Calculated properties

| Compound | Symmetry | Case | Method | Remark | Result |
|---|---|---|---|---|---|
| the reaction SiClI* → SiI* + Cl* on Si-terminated PtSi(011) (axes b < a < c) | - | - | rev-vdW-DF2 | this method missed its lab check | activation barrier from the adsorbed reactant 0.36 eV |
| near-interface Si vacancy at SiO2 on Si(001) (model 3) | - | 8.8 Å into the Si from interface 2, at a site bonded to 4 Si, Fermi level at the VBM of Si, against Si | HSE06 | one site in one model; not checked against measurements | formation energy (charge +2) 4.09 eV; formation energy (charge +1) 3.90 eV; formation energy (charge 0) 3.91 eV |
| chlorine-passivated silicon (001) 2×1 surface having SB steps with rebonded edge atoms | - | reaction H(g) + Cl* → HCl(g) (abstraction by a radical) at a surface Si atom that is rebonded to a step, 4.73 nm² cell | rev-vdW-DF2//r2SCAN+rVV10 | r2SCAN+rVV10 missed its lab check on barriers | activation barrier (from the adsorbed state) 0.13 eV; transition-state energy (relative to the separated reactants) 0.08 eV; reverse barrier (from the adsorbed products) 0.70 eV; overall barrier (largest rise from any state to a later one, desorption included) 0.14 eV |
| diamond (C) | - | substitutional copper impurity, charge -1, spin 1, about C2v symmetry, nucleus: C with 3 C at 1.50 Å and 1 Cu at 1.81 Å, 1.81 Å from the atom with the most spin, mean of 2 alike | r2SCAN on HSE06 geometries | in a test radical the isotropic part was over 25% off the all-electron value | isotropic ¹³C hyperfine coupling a 49.6 MHz; axial ¹³C hyperfine coupling b (A∥ = a + 2b) 21.3 MHz |
| amorphous SiO2 with 4.1 OH per nm² | - | reaction [C5H15N2Si]* + Ru(tmm)(CO)3 → [C5H15N2Si]Ru(tmm)(CO)2* + CO (Ru(tmm)(CO)3 = tricarbonyl(trimethylenemethane)ruthenium) at a full inhibitor layer of tris(dimethylamino)(methyl)silane (bound by SiMe(NMe2)3 + H* → SiC5H15N2* + C2H7N; 1.4 per nm²), less one molecule per cell,, 1.45 nm² cell | ωB97M-V//r2SCAN+rVV10 | not checked against measurements; an unconfirmed saddle; one patch of a glass that a learned potential made; the slab has a lower form | transition-state energy (relative to the separated reactants) 1.67 eV; activation barrier (from the adsorbed state) 2.52 eV |
| surface reaction CH3NH2_ads → CH2NH2_ads + H_ads on single-crystal Mo(111) | - | - | RPBE//rev-vdW-DF2 | - | activation barrier from the adsorbed reactant 0.92 eV; energy of the transition state relative to the gas-phase reactant 0.20 eV |
| organosilicate glass (SiCOH) with CH3/Si = 1 (Si22C22O33H66 model) | - | one CO2 molecule, at one cell's lowest site, centred 2.34 Å from the nearest atom of the undisturbed glass, closest contact O to H 2.45 Å | r2SCAN+rVV10 | not checked against measurements; the glass is a bond-switching model | solution energy (from the free gas, negative if bound) -0.39 eV; zero-point correction to the solution energy 0.03 eV |
| Cu on Mo's site in free-standing monolayer 2H-MoSe2 | - | - | HSE06 | - | most stable charge with Fermi level in mid gap 0.00 e; highest stable charge 1 e; lowest stable charge -1 e |
| (212) twin boundary in rutile SnO2 | - | - | r²SCAN | not checked against measurements | work of separation 2.58 J/m² |
| gaseous AlH3(OH2) | - | name: aquatrihydridoaluminium | binary-encounter-Bethe (BEB) theory on Hartree-Fock orbitals with an ωB97M-V threshold | not checked against measurements | peak total electron-impact ionization cross section 6.81 Å²; electron energy at the peak of the ionization cross section 62 eV |
| manganese on the Al sublattice at the Σ3 (111)[1-10] symmetric tilt grain boundary in RuAl with the CsCl structure | - | 3.24 solute atoms per nm² | PBEsol | the solute's site lies off the boundary plane | magnetic moment of the Mn solute 2.65 μB |
| Ru | P63/mmc | jump of one solute Ni atom into a neighboring Ru vacancy, 2.64 Å jump with fractional vector 0.33, 0.67, 0.5 | PBEsol | not checked against measurements; not relaxed in its magnetic state | energy barrier 1.77 eV |
| amorphous oxide with a metal composition of In:Ga:Zn = 3:2:1 | - | Ga atom (bonded to 4 O at 1.79 to 1.86 Å), defect-free, quenched sample 2 | r2SCAN with semicore states | such values missed their lab check; a learned potential made the glass; the sign means little, as η is near 1 | quadrupole coupling C_Q of ⁷¹Ga 14.6 MHz |
| polar Pca2₁ Hf0.5Zr0.5O2 containing Sr on 3.12% of cation sites together with compensating O-site vacancies on 1.56% of O sites | - | stress-free, one quasi-random Zr16Hf15SrO63 cell, lowest unconstrained path found for polarization reversal in 32 formula units | HSE06 on r2SCAN+rVV10 geometries | - | computed band gap (at the transition state) 5.67 eV |
| Ru(C5H5)(CO)2Cl as a crystalline solid | - | molecular crystal, space group P21/c, 4 formula units per primitive cell | r2SCAN+rVV10//rev-vdW-DF2 | the same calculation in rev-vdW-DF2 missed its lab check on differences between like compounds; melting and decomposition are ignored | log10 of the vapor pressure in Pa (25 °C) -2.3; log10 of the vapor pressure in Pa (50 °C) -1.0; log10 of the vapor pressure in Pa (100 °C) 1.2; log10 of the vapor pressure in Pa (150 °C) 2.9; sublimation temperature at a vapor pressure of 1 Torr 398 K |
| gaseous GeCl2(NH2)2 | - | name: diaminodichlorogermane | ωB97X-D3(BJ) | - | Ge-Cl distance (center to ligand) 2.143 Å; Ge-N distance (center to ligand) 1.803 Å; Cl-Ge-Cl angle 106 degrees; smallest Cl-Ge-N angle 105 degrees; largest Cl-Ge-N angle 116 degrees; N-Ge-N angle 109 degrees |
| a free-standing (001) film of 6 cation layers cut from brookite (Pbca) TiO2 | - | indexed on a 9.2 × 5.4 × 5.1 Å cell, with 2 NH3 taken up on each face per 50 Å² cell | r2SCAN+rVV10 | not checked against measurements; these methods wrongly put other TiO2 phases below rutile | energy relative to the bulk rutile (P42/mnm) phase and free NH3 at 0 K 136.6 meV per cation; energy of the crystal that it was cut from relative to the bulk rutile (P42/mnm) phase -15.8 meV per cation |
| amorphous InGaZnO4 | - | O atom (bonded to 4 Zn; 3.21 Å from the defect) at an O vacancy (charge +2; the missing O was bonded to 2 Ga and 1 Zn; nearest metals Ga at 1.6 Å, Zn at 1.9 Å, Zn at 2.5 Å, Ga at 2.8 Å and Zn at 3.1 Å) | r²SCAN | such values missed their lab check; a learned potential made the glass; includes a lasting rearrangement of the glass | quadrupole coupling C_Q of ¹⁷O -1.69 MHz; field-gradient asymmetry η 0.69 |
| O atom transfer from adsorbed HCHO to the Si-terminated CoSi2(111) surface, leaving CH2* | - | - | r2SCAN+rVV10//rev-vdW-DF2 | the same calculation in rev-vdW-DF2 missed its lab check | activation barrier from the adsorbed reactant 0.54 eV; energy of the transition state relative to the gas-phase reactant -0.95 eV |
| bare W(110) | - | reaction Ru(EtCp)2 → C14H17Ru* + H* (by C-H scission; Ru(EtCp)2 = bis(ethylcyclopentadienyl)ruthenium) at a full inhibitor layer of butanal (bound by butanal → C4H7O* + ½ H2; 4.0 per nm²), 1.48 nm² cell | r2SCAN+rVV10 | not checked against measurements | transition-state energy (relative to the separated reactants) 1.51 eV; activation barrier (from the adsorbed state) 2.19 eV; shift of the transition-state energy by the inhibitor (inhibited less uninhibited surface, each at its best site) 5.54 eV; reaction energy (from the separated reactants to the adsorbed products) 0.68 eV |
| amorphous oxide with a metal composition of In:Ga:Zn = 1:3:6 | - | O atom (bonded to 1 Ga and 3 Zn; 3.69 Å from the defect) at an O vacancy holding one H (charge +1; as H on metal; the missing O was bonded to 1 Ga and 2 Zn; nearest metals Ga at 1.8 Å, Zn at 1.9 Å, Zn at 2.3 Å, Zn at 2.6 Å and Ga at 3.3 Å) | r²SCAN | not checked against measurements; a learned potential made the glass; without the cell's charged background, about 0.2 eV higher per unit of positive charge; with the core hole its sign may differ | initial-state O 1s binding-energy shift (relative to its element's mean in the defect-free film) 0.03 eV; initial-state O 1s binding-energy shift (relative to the same atom without the defect) 0.20 eV |
| WN | No. 221 | F at a vacancy trap on the W sublattice, F next to 3 W, host N displaced off the lattice sites | r²SCAN | - | Bader charge of F -0.76 e; Bader volume of F 10.7 Å³ |
| 3C-SiC | - | calcium-on-silicon substitution, charge -1, 1 unpaired electron, no free-carrier scattering, 1e20 defects/cm³ | PBEsol (partly with r2SCAN force constants) + T-matrix and Boltzmann transport | the same calculation in r2SCAN missed its lab check on dopants that give free carriers; the defect's scattering is probably a little low; leaves out scattering by the defect's spin or reorientation; may not be converged in the phonon mesh; from a small supercell, whose images affect the defect strongly; sensitive to a small gap between the defect's levels | lattice thermal conductivity at 300 K (with only the defect's force-constant change) 180 W/(m K) |
| the gas-phase dissociative ionization e⁻ + GeO(OH) → GeO + OH⁺ + 2 e⁻ | - | - | r2SCAN-D4//ωB97X-D3(BJ) | not checked against measurements | thermochemical threshold energy at 0 K 14.81 eV |
| isolated neutral Ni–Nb diatomic system | - | lowest electronic state found, relative to the separate atoms | scalar-relativistic r2SCAN | not checked against measurements | interaction energy (2 Å apart) -2.259 eV |
| O vacancy near the amorphous SiO2/amorphous InGaZnO4 interface | - | 0.7 Å into the amorphous InGaZnO4 from interface 2, total charge +1, reaction: H in the O vacancy → the vacancy + H on a nearby anion | r²SCAN | one path at one site in one model; the products have a lower arrangement; not checked against measurements | reverse barrier 0.93 eV |
| the aqueous equilibrium [Si(C2H3O2)(OH)3] + C2H4O2 ⇌ [Si(C2H3O2)2(OH)2(H2O)] | - | ligand, in any protonation state: acetate | PBE0-D3(BJ)/SMD//B3LYP-D4 with 12 explicit outer waters | not checked against measurements, and ωB97M-V/SMD's mean absolute error on binding constants is 1.8 log units | log10 of the equilibrium constant at 25 °C -10.2 |
| bare (111)-oriented rhodium surface | - | surface Rh atom (bonded to 9 Rh, and to Al of the adsorbate; level with the adsorbate-free surface's top heavy atom) beside reacted AlHMe2 (split into C2H6Al (on Rh) and H (on Rh)), coverage 1.01 per nm² | RPBE ΔSCF on r2SCAN+rVV10 geometries | its lab check passed, but had no case like this; other products may be lower | core-level Rh 3d5/2 binding energy (from the Fermi level, calibrated to one measured line) 306.83 eV; core-level Rh 3d5/2 binding-energy shift (relative to the substrate's own line) -0.39 eV |
| amorphous In-Ga mixed oxide with a molar In-to-Ga ratio of 3:1 | - | O atom (bonded to 3 In and 1 Ga at 1.92 to 2.33 Å), defect-free, quenched sample 1 | HSE06 on r2SCAN geometries | such values missed their lab check; a learned potential made the glass | quadrupole coupling C_Q of ¹⁷O 1.06 MHz |
| BN | P63mc | inversion domain boundary of the type IDB* on (11-20), repeated every 30 Å | HSE06 on r2SCAN geometries | not checked against measurements; a shift away from the gap comes only from the repetition | computed band gap narrowing 0.031 eV; valence band edge relative to the perfect crystal's -0.004 eV; conduction band edge relative to the perfect crystal's -0.034 eV |
| Si–N bond cleavage in the silicon nitride cluster model Si(NH2)2(OH)-NHSiH3 by HF with H3PO4 in aqueous solution | - | 3 further explicit waters, etchant at 1 mol/L, its parts already together, associative path | ωB97M-V/SMD//B3LYP-D4 | this method missed its lab check; the vibrations don't confirm a saddle; probably overstates the barrier, as another protonated group would leave first; ωB97M-V's Si-N barriers are far below those from measured etch rates | gas-phase electronic part of the Gibbs energy barrier at 25 °C 136.4 kJ/mol; continuum solvation part of the Gibbs energy barrier at 25 °C -68.7 kJ/mol; zero-point part of the Gibbs energy barrier at 25 °C 0.9 kJ/mol; thermal enthalpy part of the Gibbs energy barrier at 25 °C -2.1 kJ/mol; entropic (-TΔS) part of the Gibbs energy barrier at 25 °C 3.0 kJ/mol |
| zinc-blende AlP | No. 216 | fluorine-on-phosphorus substitution | r2SCAN with HSE06 band edges | a further charge may be stable | highest stable charge 2 e; lowest stable charge 0.00 e |